Q: What does GAM give for BaO9Sr2Y4 (space group R3) (remark: doubtful)?
A: The direction-averaged hole mass mh (harmonic mean) is 1.699 m_e.